PET-OMat-S (machine-learned potential) gives ordered Zr<sub>0.5</sub>Hf<sub>0.5</sub>Ga<sub>2</sub> in P6/mmm a lowest optical phonon frequency at Γ (imaginary shown as negative) of -36.43 cm⁻¹. DFT (PBEsol) predicts that V<sub>5</sub>CrRu<sub>4</sub> in P4/mmm has a lowest optical phonon frequency at Γ (imaginary shown as negative) of 66.93 cm⁻¹.